When AgMnP (space group P-62m, No. 189) (keeping the MnNiP lattice) is calculated with PBE, the computed energy gap is 0.00 eV. When Pb3S2Se (space group P-3m1) (-0.75% uniaxial strain along [11-20]) is calculated with PBE, the computed energy gap is 0.15 eV. We ran PBEsol on HfSi2O6 (space group C2, No. 5) and found that its computed energy gap is 5.07 eV. We ran PBEsol on HfCoNi2Si4 (space group Pm) (at 5 GPa) and found that its computed energy gap is 0.00 eV. We ran r2SCAN on VTaO4 (space group I-4m2) (spins alternating (001) planes) and found that its computed energy gap is 0.00 eV. As measured, TaLiO3 (R3c) has a band gap of 4.7 eV. We ran HSE06@PBE on TaLiO3 (space group Cmcm, No. 63) and found that its computed energy gap is 5.57 eV. We ran RPBE on NbGe2Sb (space group R3m, No. 160) and found that its computed energy gap is 0.00 eV. When GeHf2O6 (space group C222, No. 21) ((100) biaxial strain, ε = +1%) is calculated with HSE06@PBE, the computed energy gap is 5.99 eV. As measured, unstrained BN (hexagonal, P63/mmc) has a band gap of 6.0 eV (direct). We ran LDA on BN (space group Fmm2, No. 42) (-3% uniaxial deformation along [010], cell otherwise fixed) and found that its computed energy gap is 3.01 eV. We ran PBE on Mn3SeO6 (space group R3) (on the lattice of Mn3WO6) and found that its computed energy gap is 0.55 eV. We ran LDA on Nb2BiSbS4 (space group P-3m1, No. 164) ((0001) biaxial strain, ε = +0.5%) and found that its computed energy gap is 0.00 eV. When Ir2CoRh (space group C2/m, No. 12) is calculated with PBEsol (remark: not the ground state), the computed energy gap is 0.00 eV. When Ca5Ga2As6 (space group Pbam) (+2.4% biaxial strain in the (100) plane) is calculated with PBE0, the computed energy gap is 1.45 eV. Experiment gives unstrained CuLaOSe (P4/nmm) a band gap of 2.8 eV (direct). We ran PBEsol on CuLaOSe (space group P4/nmm, No. 129) ((110) biaxial strain, ε = +2%) and found that its computed energy gap is 1.29 eV. When GaAgPtMg (space group F-43m, No. 216) is calculated with PBEsol, the computed energy gap is 0.00 eV. We ran PBEsol on Ru5Cu2Al7 (space group P4/mmm) (+0.8% biaxial strain in the (001) plane) and found that its computed energy gap is 0.00 eV. When Ir3RuO8 (space group R-3, No. 148) is calculated with PW91, the computed energy gap is 0.00 eV. We ran mBJ on TiMg2SiO6 (space group Cm, No. 8) (keeping the Mg2SiGeO6 lattice) and found that its computed energy gap is 4.44 eV. When ReVS2Te2 (space group P-6m2, No. 187) ((0001) biaxial strain, ε = -0.75%) is calculated with PBE+D3(BJ), the computed energy gap is 0.00 eV. We ran LDA on Ag2Na3 (space group P4/mmm, No. 123) (under 2 GPa) and found that its computed energy gap is 0.00 eV. When ordered CdSn0.5Ge0.5As2 (space group C2, No. 5) is calculated with HSE06, the computed energy gap is 0.35 eV. We ran WC on In4AsN3 (space group P-43m, No. 215) and found that its computed energy gap is 0.00 eV. When K2Te3 (space group Pnma, No. 62) (+2.4% shear, axes [010] and [001]) is calculated with PBE0, the computed energy gap is 2.08 eV. Experimentally, unstrained C (graphite, P63/mmc) has a band gap of 0.0 eV (0 K). When 2H graphite (C) (+1% equibiaxial strain in (0001), other strain components zero) is calculated with HSE06, the computed energy gap is 0.00 eV.